DFT results

Lu2PbS4 [Pnma, no. 62]
functional: DFT-r2SCAN
44 component of the elastic stiffness tensor in Voigt notation: 41.8 GPa
55 component of the elastic stiffness tensor in Voigt notation: 29.6 GPa
66 component of the elastic stiffness tensor in Voigt notation: 29.7 GPa

ZnRhTi6 [Pm-3, no. 200]
functional: DFT-r2SCAN
average spin moment ms per Ti site including the moments it induces: 0.63 μB